Relaxed structures from a DFT study of B on Al's site at the Al core of the 30° Shockley partial in AlAs (F-43m)

They can include metastable forms and reference structures, such as a clean host or a free molecule. Learned potentials proposed many of the starting structures, and made any amorphous part.

The defect in the dipole's cell (Al287As288B), relaxed in r2SCAN:
576
Lattice="21.4726 -19.6914 0.9582 20.3661 19.6914 -0.876 0 0 16.0645" pbc="T T T"
As 12.512 9.422 -0.377
Al 14.849 10.236 -0.254
Al 28.783 10.201 -0.298
As 17.219 6.144 -0.206
As 24.191 6.13 -0.176
Al 26.501 6.946 -0.237
Al 19.545 6.953 -0.174
As 19.514 9.411 -0.187
As 26.468 9.4 -0.234
Al 21.836 10.224 -0.183
As 14.874 12.701 -0.227
Al 17.208 13.515 -0.153
Al 24.15 13.497 -0.176
As 21.972 2.859 -0.087
Al 17.292 3.688 -0.139
Al 24.291 3.674 -0.106
As 21.835 12.683 -0.146
As 17.272 15.976 -0.063
As 24.171 15.957 -0.099
Al 15.241 0.416 0.038
Al 22.08 0.403 0.03
Al 19.605 16.808 -0.04
As 12.995 -0.463 0.127
Al 26.909 -2.859 0.22
Al 13.017 -2.928 0.282
As 29.341 -6.948 0.383
As 31.687 -3.592 0.369
Al 10.746 -6.319 0.469
Al 31.669 -6.077 0.473
As 10.78 -3.905 0.473
As 8.409 -7.041 0.601
Al 6.104 -2.906 0.713
Al 34.031 -2.793 0.83
As 6.149 -0.431 0.852
Al 3.91 0.443 0.959
As 41.273 -0.42 1.066
Al 38.971 0.415 1.132
As 34.184 -0.338 1.229
As 4.232 2.887 1.207
Al 6.593 3.687 1.272
As 6.652 6.148 1.373
Al 34.461 3.757 1.535
As 34.579 6.199 1.516
Al 8.998 6.938 1.553
Al 11.346 10.272 1.608
As 11.441 2.819 1.665
As 13.707 6.141 1.708
Al 29.974 6.938 1.69
As 29.952 9.398 1.698
As 9.598 -0.618 1.758
Al 13.766 3.681 1.783
Al 27.792 3.696 1.844
As 20.71 6.134 1.841
As 27.661 6.148 1.764
Al 23.028 6.948 1.831
Al 16.04 6.958 1.789
As 16.021 9.419 1.766
As 22.993 9.406 1.821
Al 18.351 10.232 1.819
Al 25.309 10.216 1.781
As 25.3 12.673 1.815
As 30.082 -0.425 1.905
As 18.466 2.863 1.891
As 25.477 2.867 1.911
As 32.099 3.124 1.886
Al 20.788 3.677 1.903
As 18.364 12.693 1.856
Al 20.687 13.511 1.873
Al 23.058 16.804 1.937
As 23.275 -0.413 2.04
Al 25.585 0.412 2.009
As 20.738 15.972 1.96
As 16.309 -0.416 2.101
Al 11.787 0.403 2.054
Al 18.614 0.41 2.054
As 18.752 -16.814 2.208
Al 21.067 -15.984 2.169
As 21.141 -13.524 2.247
As 21.087 -3.686 2.181
Al 16.439 -2.874 2.211
Al 23.407 -2.867 2.183
Al 16.522 -12.692 2.311
Al 23.464 -12.704 2.255
As 16.526 -10.237 2.334
As 23.491 -10.243 2.283
Al 18.841 -9.42 2.288
Al 25.818 -9.426 2.326
As 18.824 -6.963 2.269
As 25.813 -6.965 2.296
Al 21.141 -6.144 2.251
As 14.141 -3.712 2.31
As 28.1 -3.681 2.269
Al 30.421 -2.823 2.306
Al 32.186 0.702 2.316
Al 14.179 -6.174 2.353
Al 28.141 -6.14 2.366
Al 9.566 -3.021 2.398
As 30.495 -10.274 2.468
Al 11.892 -9.469 2.47
As 11.88 -7.018 2.5
As 32.839 -6.939 2.513
Al 7.244 -6.217 2.614
Al 35.18 -6.142 2.726
As 7.256 -3.764 2.67
Al 7.5 0.413 2.738
As 35.231 -3.676 2.815
Al 37.589 -2.878 2.911
As 2.839 -0.422 2.976
Al 0.546 0.421 3.034
As 37.806 -0.423 3.116
Al 35.505 0.389 3.217
As 7.817 2.824 3.266
As 35.666 2.866 3.446
Al 33.39 6.924 3.544
Al 10.187 3.593 3.605
As 10.181 6.077 3.59
As 12.512 9.421 3.64
B 31.124 3.857 3.679
As 31.097 5.985 3.661
Al 12.511 6.944 3.693
Al 28.785 10.228 3.699
As 14.947 2.858 3.831
As 29.142 2.987 3.798
As 17.213 6.136 3.811
As 24.194 6.137 3.836
Al 19.541 6.951 3.843
Al 26.505 6.957 3.779
As 19.515 9.411 3.828
As 26.472 9.414 3.779
Al 14.846 10.242 3.761
Al 21.837 10.228 3.834
As 14.866 12.709 3.787
Al 24.164 13.508 3.839
As 21.964 2.86 3.918
Al 17.282 3.677 3.881
Al 24.276 3.679 3.892
As 21.846 12.69 3.869
Al 17.201 13.517 3.866
As 24.218 15.974 3.915
As 26.758 -0.361 4.044
Al 22.104 0.405 4.033
Al 29.081 0.463 3.959
As 17.254 15.977 3.962
Al 19.586 16.807 3.98
As 19.802 -0.419 4.053
Al 15.086 0.409 4.076
As 22.214 -16.808 4.173
Al 17.599 -15.987 4.229
Al 24.546 -15.981 4.181
As 17.608 -3.703 4.214
As 24.6 -3.669 4.212
Al 19.916 -2.875 4.179
Al 26.926 -2.825 4.244
As 12.748 -0.43 4.191
As 17.669 -13.523 4.302
As 24.624 -13.521 4.267
Al 19.983 -12.7 4.263
Al 26.958 -12.705 4.33
As 20.004 -10.238 4.292
As 26.995 -10.239 4.346
Al 22.325 -9.417 4.287
As 15.345 -6.997 4.343
As 22.316 -6.954 4.266
Al 17.655 -6.162 4.279
Al 24.642 -6.133 4.29
Al 12.958 -2.886 4.302
As 13.042 -10.309 4.443
Al 15.352 -9.458 4.354
As 29.346 -6.942 4.397
As 31.705 -3.58 4.381
Al 29.331 -9.419 4.451
Al 10.691 -6.157 4.49
Al 31.675 -6.07 4.487
As 10.647 -3.664 4.502
As 8.398 -7.008 4.609
Al 6.176 -2.904 4.723
Al 34.074 -2.825 4.83
As 6.435 -0.436 4.818
Al 4.093 0.413 4.945
Al 32.265 0.704 4.883
As 41.206 -0.42 5.095
Al 38.909 0.418 5.166
As 4.262 2.87 5.215
As 34.401 -0.409 5.264
Al 6.611 3.677 5.272
As 32.147 3.119 5.398
Al 34.503 3.765 5.433
As 6.661 6.142 5.377
As 34.594 6.206 5.533
Al 9.003 6.938 5.562
Al 11.346 10.272 5.623
As 11.396 2.789 5.706
As 13.695 6.122 5.728
Al 29.969 6.945 5.654
As 29.95 9.404 5.673
Al 13.742 3.656 5.809
Al 27.791 3.698 5.775
As 27.659 6.15 5.78
Al 16.031 6.949 5.804
Al 23.03 6.947 5.844
As 16.017 9.412 5.778
As 22.992 9.404 5.837
Al 18.348 10.228 5.834
Al 25.308 10.211 5.798
As 25.295 12.667 5.836
As 18.471 2.863 5.903
As 25.47 2.871 5.883
Al 20.792 3.678 5.915
As 20.712 6.134 5.856
As 18.365 12.689 5.868
Al 20.689 13.511 5.885
Al 23.063 16.809 5.938
As 30.296 -0.347 5.979
Al 18.628 0.409 6.035
Al 25.553 0.416 6.025
As 20.743 15.972 5.965
As 16.329 -0.422 6.053
As 23.252 -0.414 6.061
As 18.732 -16.812 6.228
Al 21.053 -15.983 6.19
As 21.085 -3.686 6.201
Al 16.44 -2.879 6.208
Al 23.403 -2.867 6.199
As 21.135 -13.522 6.264
Al 16.53 -12.684 6.323
Al 23.458 -12.696 6.272
As 23.492 -10.235 6.298
Al 18.844 -9.417 6.304
Al 25.821 -9.417 6.342
As 18.823 -6.96 6.29
As 25.824 -6.953 6.311
Al 14.184 -6.179 6.35
Al 21.141 -6.144 6.268
As 14.142 -3.72 6.285
As 28.132 -3.654 6.282
Al 30.459 -2.782 6.321
Al 11.657 0.389 6.272
As 16.53 -10.23 6.355
Al 11.892 -9.472 6.445
As 11.883 -7.022 6.442
Al 28.154 -6.122 6.38
As 30.496 -10.275 6.481
As 32.836 -6.94 6.529
Al 7.239 -6.229 6.641
Al 9.537 -3.017 6.634
As 7.233 -3.78 6.724
Al 35.177 -6.146 6.751
As 35.222 -3.682 6.853
Al 37.574 -2.871 6.939
As 2.866 -0.414 6.92
Al 0.566 0.421 7.003
Al 7.367 0.437 6.961
As 37.758 -0.412 7.175
As 9.54 -0.609 7.257
Al 35.455 0.439 7.309
As 7.777 2.858 7.304
As 35.597 2.9 7.444
Al 10.165 3.61 7.636
Al 31.122 3.764 7.574
As 10.172 6.089 7.609
Al 33.426 7.004 7.556
As 31.114 6.21 7.668
Al 12.507 6.946 7.71
As 12.512 9.422 7.655
Al 28.783 10.201 7.702
As 14.97 2.86 7.843
As 28.862 2.889 7.82
As 17.218 6.144 7.825
Al 26.502 6.944 7.799
As 19.514 9.412 7.845
As 26.469 9.399 7.794
Al 14.849 10.236 7.777
Al 21.835 10.224 7.85
As 14.874 12.7 7.802
Al 29.033 0.441 7.919
As 21.97 2.86 7.929
Al 17.292 3.689 7.892
Al 24.29 3.676 7.893
As 24.191 6.131 7.852
Al 19.544 6.954 7.857
As 21.834 12.684 7.887
Al 17.208 13.514 7.879
Al 24.149 13.497 7.856
As 24.17 15.957 7.934
As 26.733 -0.407 8.031
As 17.272 15.974 7.969
Al 19.604 16.809 7.992
As 19.768 -0.412 8.075
Al 15.24 0.416 8.069
Al 22.08 0.404 8.054
As 22.219 -16.81 8.18
Al 17.56 -15.987 8.24
Al 24.552 -15.984 8.186
As 17.594 -3.687 8.231
As 24.588 -3.687 8.225
Al 19.906 -2.868 8.195
As 12.995 -0.463 8.157
As 17.661 -13.525 8.319
As 24.626 -13.524 8.273
Al 19.977 -12.705 8.281
Al 26.962 -12.717 8.339
As 20.001 -10.243 8.307
Al 22.322 -9.424 8.304
As 22.312 -6.964 8.282
Al 17.653 -6.147 8.296
Al 24.637 -6.146 8.304
Al 13.017 -2.928 8.312
Al 26.913 -2.857 8.254
As 26.995 -10.249 8.359
Al 15.363 -9.424 8.371
As 15.34 -6.966 8.362
As 29.341 -6.949 8.413
As 31.694 -3.596 8.403
As 13.05 -10.232 8.459
Al 29.328 -9.425 8.465
Al 10.746 -6.318 8.495
Al 31.67 -6.08 8.506
As 10.78 -3.904 8.502
As 8.409 -7.041 8.617
Al 6.104 -2.906 8.744
Al 34.046 -2.817 8.862
As 6.148 -0.431 8.884
Al 3.908 0.443 8.992
As 41.271 -0.419 9.098
Al 38.969 0.413 9.163
As 4.229 2.887 9.241
As 34.207 -0.376 9.265
Al 6.591 3.686 9.306
As 6.65 6.147 9.405
Al 34.526 3.748 9.507
As 34.582 6.198 9.546
As 32.219 3.021 9.615
Al 8.997 6.937 9.586
Al 11.345 10.268 9.641
As 11.442 2.819 9.697
As 13.707 6.141 9.74
Al 29.959 6.998 9.691
As 29.943 9.444 9.708
As 9.598 -0.619 9.789
Al 13.767 3.681 9.816
As 27.665 6.142 9.8
Al 16.04 6.958 9.821
As 16.021 9.419 9.798
Al 25.312 10.215 9.811
As 25.302 12.672 9.845
As 18.469 2.864 9.92
As 25.429 2.859 9.92
Al 20.792 3.677 9.927
Al 27.732 3.683 9.851
As 20.711 6.134 9.872
Al 23.029 6.946 9.861
As 22.996 9.404 9.852
Al 18.351 10.232 9.852
As 18.363 12.692 9.889
Al 20.687 13.511 9.906
As 30.085 -0.43 9.954
Al 25.565 0.403 10.032
As 20.738 15.972 9.993
Al 23.058 16.804 9.97
As 16.309 -0.413 10.132
As 23.258 -0.42 10.067
Al 11.788 0.403 10.086
Al 18.614 0.411 10.082
As 18.724 -16.813 10.23
Al 21.048 -15.987 10.198
As 21.082 -3.69 10.211
Al 16.441 -2.87 10.241
Al 23.4 -2.874 10.213
As 21.134 -13.527 10.279
Al 16.522 -12.689 10.341
Al 23.459 -12.708 10.287
As 23.487 -10.247 10.314
Al 18.843 -9.421 10.318
As 18.823 -6.963 10.3
As 25.811 -6.97 10.327
Al 21.14 -6.147 10.282
As 14.142 -3.706 10.34
As 28.099 -3.689 10.302
Al 30.422 -2.831 10.339
Al 32.211 0.684 10.333
As 16.53 -10.234 10.366
Al 25.815 -9.431 10.357
Al 14.182 -6.166 10.383
Al 28.139 -6.147 10.397
Al 9.567 -3.022 10.428
As 30.494 -10.276 10.499
Al 11.896 -9.455 10.498
As 11.882 -7.006 10.53
As 32.839 -6.945 10.545
Al 7.247 -6.222 10.639
As 7.258 -3.767 10.698
Al 35.182 -6.156 10.761
Al 7.5 0.411 10.771
As 35.238 -3.696 10.851
Al 37.591 -2.883 10.945
As 2.836 -0.422 11.008
Al 0.542 0.421 11.067
As 37.812 -0.428 11.151
Al 35.509 0.375 11.252
As 7.816 2.823 11.298
As 35.642 2.858 11.482
Al 10.187 3.592 11.638
As 10.18 6.076 11.623
Al 33.431 6.993 11.575
Al 31.147 3.802 11.708
As 31.107 6.239 11.694
Al 12.511 6.942 11.726
As 12.512 9.419 11.673
Al 28.783 10.238 11.732
As 28.889 2.853 11.849
As 17.215 6.136 11.843
Al 26.505 6.956 11.811
As 26.474 9.413 11.811
Al 14.846 10.239 11.796
As 14.866 12.705 11.826
As 14.951 2.859 11.864
As 21.955 2.858 11.949
Al 17.287 3.677 11.913
Al 24.264 3.677 11.923
As 24.194 6.135 11.868
Al 19.543 6.949 11.875
As 19.517 9.409 11.861
Al 21.84 10.225 11.866
As 21.848 12.688 11.901
Al 17.2 13.515 11.9
Al 24.167 13.507 11.871
As 24.219 15.973 11.947
Al 28.99 0.377 11.993
As 17.254 15.975 11.997
Al 19.585 16.806 12.013
As 19.798 -0.418 12.085
As 26.686 -0.424 12.075
Al 15.088 0.41 12.108
Al 22.097 0.403 12.064
As 22.199 -16.808 12.204
Al 24.536 -15.984 12.213
As 17.609 -3.695 12.245
As 24.574 -3.698 12.244
Al 19.916 -2.873 12.211
As 12.75 -0.428 12.223
Al 17.58 -15.995 12.266
As 17.661 -13.529 12.334
As 24.62 -13.524 12.299
Al 19.975 -12.707 12.296
As 19.998 -10.244 12.324
Al 22.319 -9.427 12.319
As 22.305 -6.968 12.299
Al 17.663 -6.152 12.311
Al 24.63 -6.155 12.322
Al 12.959 -2.883 12.334
Al 26.897 -2.87 12.277
Al 26.955 -12.709 12.362
As 26.992 -10.244 12.378
Al 15.374 -9.429 12.386
As 15.355 -6.974 12.375
As 29.344 -6.948 12.43
As 31.705 -3.59 12.414
As 13.07 -10.256 12.475
Al 29.328 -9.424 12.483
Al 10.692 -6.152 12.522
Al 31.674 -6.078 12.519
As 10.647 -3.66 12.534
As 8.398 -7 12.641
Al 6.179 -2.909 12.756
Al 34.08 -2.847 12.864
As 6.436 -0.44 12.85
Al 32.279 0.686 12.929
Al 4.093 0.41 12.977
As 41.204 -0.42 13.13
Al 38.906 0.417 13.202
As 4.26 2.869 13.244
As 34.412 -0.439 13.294
Al 6.609 3.676 13.303
As 6.66 6.14 13.409
Al 34.55 3.752 13.524
As 34.589 6.201 13.566
Al 9.002 6.937 13.595
As 11.398 2.789 13.738
As 32.263 3.003 13.739
Al 29.953 7.004 13.716
As 29.94 9.449 13.729
Al 11.345 10.271 13.656
Al 13.744 3.656 13.841
Al 27.722 3.685 13.842
As 13.695 6.122 13.76
As 27.66 6.145 13.811
Al 16.032 6.948 13.837
As 16.018 9.411 13.812
Al 25.31 10.212 13.831
As 18.475 2.864 13.939
As 25.42 2.859 13.937
As 20.713 6.133 13.89
Al 23.031 6.944 13.878
As 22.995 9.402 13.87
Al 18.349 10.227 13.866
As 18.366 12.688 13.901
As 25.296 12.667 13.869
Al 20.69 13.51 13.916
As 30.275 -0.364 13.987
Al 20.797 3.677 13.954
As 20.745 15.971 13.997
Al 23.064 16.808 13.97
As 16.331 -0.42 14.087
As 23.233 -0.424 14.096
Al 18.63 0.41 14.07
Al 25.53 0.401 14.063
Al 21.041 -15.985 14.225
As 21.077 -3.692 14.234
Al 16.442 -2.876 14.242
Al 23.394 -2.877 14.233
As 18.715 -16.812 14.271
As 21.131 -13.525 14.298
Al 23.454 -12.701 14.305
As 23.488 -10.24 14.331
Al 18.844 -9.42 14.338
As 18.821 -6.962 14.323
As 25.818 -6.961 14.344
Al 21.137 -6.149 14.302
As 14.143 -3.714 14.319
As 28.122 -3.668 14.313
Al 30.449 -2.793 14.348
Al 11.658 0.389 14.305
Al 16.527 -12.687 14.358
As 16.531 -10.232 14.388
Al 25.818 -9.424 14.376
Al 14.186 -6.172 14.384
Al 28.149 -6.132 14.413
As 30.495 -10.276 14.514
Al 11.895 -9.46 14.482
As 11.884 -7.012 14.477
As 32.835 -6.942 14.563
Al 7.242 -6.234 14.68
Al 9.538 -3.018 14.669
Al 35.176 -6.148 14.789
As 7.235 -3.783 14.759
As 35.218 -3.684 14.898
Al 37.571 -2.871 14.973
As 2.867 -0.415 14.953
Al 0.567 0.421 15.035
Al 7.368 0.436 14.993
As 37.754 -0.411 15.211
As 9.541 -0.61 15.29
Al 35.452 0.447 15.339
As 7.778 2.858 15.335
As 35.607 2.904 15.547
As 10.172 6.09 15.641
Al 33.424 7.002 15.59
Al 10.165 3.61 15.668
As 31.112 6.21 15.702
Al 12.507 6.947 15.742
Al 31.121 3.765 15.796
Al 29.026 0.435 15.937
As 14.97 2.86 15.877
As 28.857 2.884 15.856
As 19.768 -0.413 16.112
As 26.727 -0.411 16.06
As 22.221 -16.81 16.21
Al 24.554 -15.985 16.216
Al 19.906 -2.869 16.23
Al 17.566 -15.987 16.305
As 24.626 -13.524 16.305
Al 19.978 -12.704 16.316
As 20.001 -10.243 16.342
Al 22.321 -9.424 16.338
As 22.311 -6.965 16.315
Al 17.652 -6.148 16.329
Al 24.635 -6.147 16.337
As 17.593 -3.688 16.265
As 24.585 -3.689 16.257
As 17.662 -13.525 16.355
Al 26.962 -12.717 16.372
As 26.995 -10.249 16.393
Al 15.363 -9.425 16.403
As 15.339 -6.967 16.395
As 13.049 -10.233 16.492
Al 29.329 -9.425 16.498
